Computed values

Ta at a substitutional site in diamond cubic Si (No. 227) (defect charge -1, spin quantum number 1, point symmetry close to -43m (Td)) was studied in PBEsol on HSE06 geometries, where its spin population summed over all Si atoms equals 1.08 electrons and its spin population summed over all Ta atoms equals 0.92 electrons.